Simulation summary

At the rev-vdW-DF2 level, an ordered monolayer of the phosphonic acid C18H39O3P (R-PO(OH)2 → RPO3H* + ½ H2, R = octadecyl) on bare CoSi2(111), ending in a Si-Co-Si trilayer (4.1 molecules per nm², 2 per cell) (remark: not checked against measurements; a proton has passed between the heads, so the equation gives their average form; includes a rearrangement of the surface) shows an energy of reaction per attached molecule starting from the unfunctionalised substrate and the gas (negative if downhill) of -3.48 eV and a monolayer formation energy per unit area from the uncoated surface and the gas (negative if favourable) of -14.3 eV/nm².
According to HSE06, a S–Pt defect pair (S(Si)–Pt(Si)) in Si-I (charge 0, spin 1, about C3v symmetry, nucleus: S with 3 Si at 2.32 Å and 1 Pt at 2.42 Å, part of the defect, 2.42 Å from the atom with the most spin) (remark: the ground state is unsure; sensitive to the k-mesh) has a ³³S quadrupolar coupling constant CQ of 16.5 MHz, an EFG asymmetry (Vxx − Vyy)/Vzz of 0.00, a net spin within the atom's Voronoi cell of 0.047 electrons, a s-projected spin magnetization within the atom's PAW sphere of -0.002 electrons, a PAW-sphere p spin population of the atom of -0.010 electrons and an integrated d spin density inside the atomic PAW sphere of 0.012 electrons.
According to HSE06, an O vacancy near the interface of HfO2/SiO2 on Si(001) (model 2) (2.4 Å into the amorphous SiO2 from interface 3, the second interface of SiO2 with HfO2, at a site bonded to 2 Si) (remark: one site in one model) has a total spin magnetization in charge state 0 of 0.00 μ_B and a minimum silicon–silicon separation across the vacancy in the 0 charge state of 2.51 angstrom.
At the r²SCAN level, Na on Cu's site next to interstitial H in Cu2O (Pn-3m) (charge +1, C1 symmetry, local vibrational mode: the 6th highest of 6, mostly of atoms other than the defect's H, in a phonon gap) (remark: the structure may be metastable in r2SCAN; may lie within the host's longitudinal optical band) shows a modal KE fraction (O neighbour, 0.98 Å from defect H) of 0.54, a mode KE fraction on one nearby Cu of 0.16 and a KE(defect H)/KE(mode) of 0.07.
According to PBEsol ΔSCF on r2SCAN+rVV10 geometries, a C atom (in C4H9O2Sb; bonded to 3 H and C; one of 2 alike) of the adsorbed product of the step O-Sb(OEt)2* + H → O-Sb(OEt)(OCHMe)* + H2 (earlier: Sb(OEt)3 binds at O-H and loses OEt as EtOH) on hydroxylated α-cristobalite SiO₂(101) (single silanols, 4.9 OH/nm²) (coverage 0.61 per nm²) (remark: its lab check passed, but had no case like this; the product may have lower forms; less sure, as electrons probably drifted into a level that the hole pulls down) has a C 1s core ionization energy (relative to the vacuum level of the surface with no adsorbate, calibrated using one experimental peak) of 290.33 eV.
At the PBEsol on HSE06 geometries level, a vacancy–Nb defect pair (V(O)–Nb(Hf)) in monoclinic HfO₂ (charge +2, spin 1/2, on the O site with 3 Hf at a mean 2.08 Å, about C1 symmetry, nucleus: O with 1 Nb at 2.07 Å and 3 Hf at 2.17 to 2.36 Å, 2.07 Å from the atom with the most spin) shows a ¹⁷O hyperfine coupling (Axx + Ayy + Azz)/3 of -3.91 MHz, a ¹⁷O anisotropic hfi parameter (A∥ − a)/2 of -5.97 MHz, a ¹⁷O quadrupole coupling constant of -1.48 MHz and a net spin within the atom's Voronoi cell of 0.071 electrons.
According to PBEsol ΔSCF on r2SCAN+rVV10 geometries, a surface O atom (bonded to 3 Zr, and to Zr of the adsorbate; 0.8 Å below the adsorbate-free surface's top heavy atom) beside intact adsorbed Zr(NEtMe)4 on monoclinic ZrO₂(-111) hydroxylated to 4.5 bridged OH groups/nm² (coverage 0.75 per nm²) (remark: its lab check passed, but had no case like this; a bond of the surface opens) has an O 1s core ionization energy (relative to the vacuum level of the surface with no adsorbate, calibrated using one experimental peak) of 534.71 eV and an O 1s binding energy shift relative to the substrate peak of -0.12 eV.
According to rev-vdW-DF2, the Co(0001)-mediated cleavage BH₂N(C(CH₃)(NCH(CH₃)₂))(CH(CH₃)₂)_ads → iPr-amd_ads + BH₂_ads (iPr-amd: N,N'-diisopropylacetamidinate) (remark: this method missed its lab check; a lower, chelated state may have been missed) has an ETS − EIS, with the adsorbed reactant as initial state of 1.00 eV.
According to optB88-vdW//rev-vdW-DF2, the surface reaction H₂(ads) + F(ads) → HF(ads) + H(ads) on Rh(111) bearing 11.9 preadsorbed F per nm² (1.01 nm² cell) (remark: the same calculation in rev-vdW-DF2 missed its lab check on clean surfaces' barriers; an adsorbed state may be short-lived) has an Ea,rev (from separately adsorbed products) of 1.86 eV.
At the RPBE on rescaled r2SCAN geometries level, the Mn-H pair (Mn on Al's site and interstitial H) in Al (Fm-3m) (108-site supercell, 1.70 Å apart, sharing 4 host neighbours, H beside 5 Al) (remark: not checked against measurements; the functionals find different magnetic states; may not be converged with the k-mesh) shows a pair binding energy (positive when binding is favorable) of 0.121 eV.
At the rev-vdW-DF2 level, the band of the symmetric N-H stretch of NH2 bonded to Si (the higher in wavenumber of 2 such; one mode per cell) at the reacting site after the step N-H* + SiMe3(NMe2) → N-SiMe3* + HNMe2 on amorphous Si3N4 with 4.3 NH2 and 4.3 NH per nm² (1.2 nm² cell) (remark: such values missed their lab check in r2SCAN+rVV10; one small patch, and a learned potential made the glass; the product may have lower forms) shows an ω_harm of 3395 cm^-1.
According to PBEsol (partly with r2SCAN force constants) + T-matrix, Se at the C position (Se(C)) in 3C-CSi (charge +2) (remark: not checked against measurements; the defect's scattering is probably a little low; a charged defect's resonance can depend on the cell's size) has a first (lowest) phonon-scattering resonance frequency, from phase shifts, whether sharp or broad of 5.0 THz.
At the r²SCAN level, a Zn atom (with a share of the trapped electrons; neighbours O at 2.00, 2.05 and 2.08 Å; nearest metal Ga at 2.42 Å; 2.46 Å from the defect) at interstitial H (charge -1; as a hydroxyl; nearest metals Zn at 2.5 Å, In at 2.6 Å, In at 2.7 Å, In at 2.7 Å and In at 2.7 Å) in amorphous InGaZnO4 (cooled at 3 K/ps) (remark: such values missed their lab check; a learned potential made the glass; metals trap two of the electrons, and in HSE06 such forms are almost never as stable as charge +1; includes a lasting rearrangement of the glass) shows a C_Q(⁶⁷Zn) of 19.5 MHz and an electric-field-gradient (EFG) asymmetry η of 0.54.
According to RPBE on r2SCAN geometries, vacancy-assisted Nb migration in cubic AlNi (Pm-3m) (on Al's site, paired with a vacancy of Al, rich limits set by the pure elements or spontaneous vacancies, ignoring other compounds) (remark: the same calculation in r2SCAN missed its lab check; an upper bound; diffusion in real samples may be far faster) has a Q with thermal equilibrium vacancies (Ni-rich limit) of 2.30 eV and a Q with thermal equilibrium vacancies (Al-rich limit) of 3.34 eV.
According to r2SCAN on r2SCAN+rVV10 geometries, one Ar atom in a-Sc₂O₃ (at one cell's bottleneck, in a ring of 4 Sc and 4 O atoms, centred 1.15 Å from the nearest atom of the undisturbed glass, closest contact Ar to O 2.44 Å) (remark: not checked against measurements; a learned potential made the glass; bonds of the glass change; a lower path may be missing) has an activation energy for permeation, from the gas phase to the top of the easiest path through the glass of 4.64 eV and an energy barrier for diffusion along the easiest path through the glass (highest point minus lowest-energy site) of 3.19 eV.
According to rev-vdW-DF2, CH₃* on Mo(321) at an acac precoverage of 1.8 nm⁻² (1.67 nm² cell, acac: acetylacetonate) (remark: the layer has a lower arrangement that the search missed) has a shortest C-Mo distance (adsorbate C, surface Mo) of 2.29 angstrom and a longest C–H bond in the adsorbed species of 1.13 angstrom.